Calculated properties

Calculations on orthorhombic La2SeSO2 (Cmc2_1, No. 36) with SevenNet-l3i5 (machine-learned potential) yield a formation enthalpy of -2.6 eV per atom.

With SCAN+rVV10, we obtain for a neutral gallium-site vacancy (next to 3 P and 1 Sb) in monoclinic In2Ga3PSb4 (Cm, No. 8) (30-site supercell, all Δμ = 0 relative to the elemental phases) (remark: doubtful: it includes the strain energy of another functional's geometry) an E_f of 2.4 eV.

With MACE-MPA-0+D3(BJ) (machine-learned potential), we obtain for a neutral Tl-on-Y antisite in MgYHgTl (F-43m) (32-atom cell, from the pure elements) an E_f of 1.7 eV.

With hybrid DFT (HSE06), we obtain for a niobium-for-titanium substitution (site 1 of 2) in orthorhombic Ti3Rh2NiGaAl2 (Amm2, No. 38) (16.7% Nb doping) a density of states N(E) averaged over approximately E_F ± 0.4 eV of 0.280 states/eV per atom.

Calculations on a slab model of the (110) surface of Sc2NiGa (~9 Å thick, indexed on the ordered crystal's axes, outermost Ni replaced by Co) with DFT-PBEsol yield a mean nearest-neighbour distance of 2.623 Å, a vertical distance between the top and bottom atoms of 6.878 Å and a shortest interatomic distance between a substituted site and the remainder of the film of 2.440 Å.

Calculations on a neutral zinc-site vacancy (site 4 of 7) in triclinic MgZn7S4Se4 (P1, No. 1) (32-site supercell, all Δμ = 0 relative to the elemental phases) with DFT (LDA) (remark: doubtful: it includes the strain energy of another functional's geometry) yield an E_f of 3.6 eV.

Calculations on the (110) surface of tetragonal RuPt5Pd4 (P4/mmm, No. 123) (thickness t = 3.9 Å) with HSE12s (remark: doubtful: it includes the strain energy of another functional's geometry) yield a surface energy per unit area of 1.9 J/m^2.

With hybrid DFT (HSE06), we obtain for the (10-10) surface of Mg3N2 (P63/mmc) (9.0 Å film) an electron affinity χ of 2.6 eV.

Calculations on a neutral scandium-site vacancy (next to 2 As and 3 S) in monoclinic Sc8As4S3 (C2/m, No. 12) (30-site supercell, all Δμ = 0 relative to the elemental phases) with r2SCAN+SOC yield an E_f of 2.2 eV.

With SOGGA, we obtain for Ni3Au3Te8 (R-3m) a density of states N(E) averaged over approximately E_F ± 0.4 eV of 0.607 states/eV per atom.

Calculations on a neutral thallium-site vacancy in tetragonal RbTlClBr (P4/mmm, No. 123) (32-site supercell, all Δμ = 0 relative to the elemental phases) with DFT-PBEsol yield an E_f of 1.9 eV.

Calculations on the (11-20) surface of hexagonal CsVCl3 (P63/mmc) (14.4 Å film) with DFT-PBEsol (remark: not the ground state) yield a net spin moment of 0.5 μB per atom.

Calculations on a neutral Nb vacancy (14-fold site) in Nb4Mn5Al (P4/mmm) (40-atom cell, from the pure elements) with MACE-MPA-0 (machine-learned potential) yield an E_f of 3.3 eV.

With HISS, we obtain for a nanosheet of Y2CI2 an IP of 5.9 eV.

With DFT (r2SCAN), we obtain for Hf substituting for In in Ti2InN (P63/mmc) (12.5% Hf) a unit-cell parameter a of 3.060 Å, a cell parameter along the c axis of 14.14 Å, an average bond length at the dopant site (12 nearest neighbors) of 3.034 Å and a lattice volume change on a per-atom basis of 0.186 %.

Calculations on a neutral S vacancy in Co2AuS4 (I41/amd) (28-atom cell, from the pure elements) with DFT-PBEsol yield an E_f of 2.1 eV.

Calculations on a neutral zinc-site vacancy (site 2 of 6) in monoclinic Zn6S4SeTe (Cm, No. 8) (36-atom host supercell) with B3LYP yield a calculated largest gap near E_F of 1.671 eV and a calculated HOMO-LUMO gap of 1.671 eV.

With hybrid DFT (HSE06), we obtain for a platinum-for-silver substitution (13-fold site) in monoclinic AgCu2 (C2/m, No. 12) (1-in-12 replacement) a ΔE_sub of -0.5 eV.

With DFT-PBEsol, we obtain for a sodium-for-tantalum substitution in M'-yttrium tantalate (25% Na doping) a cell spin magnetic moment of 4 μ_B and a max. atomic spin moment m_s of 0.482 μ_B.

With AM05, we obtain for monoclinic ordered Ta0.875Nb0.125C (P2/m, No. 10) a density of states N(E) averaged over approximately E_F ± 0.4 eV of 0.316 states/eV per atom.

With DFT (LDA), we obtain for the (11-20) surface of GeSi6C (R3m) (5.5 Å film) (remark: doubtful: it includes the strain energy of another functional's geometry) a surface energy per unit area of 1.2 J/m^2.

Calculations on CaIrInGa2Al (Pmma) with DFT-PBEsol yield a lowest zone-center optical phonon frequency (negative if imaginary) of 53.20 cm⁻¹.

Calculations on a neutral selenium-on-scandium antisite (site 2 of 3) in monoclinic Sc5Se8 (C2/m, No. 12) (26-atom host supercell) with DFT-PBEsol yield a density of states N(E) averaged over approximately E_F ± 0.4 eV of 0.263 states/eV per atom.

With DFT (r2SCAN), we obtain for orthorhombic Mg2AgGaS4 (Fmm2, No. 42) a V/N of 22 Å³/atom.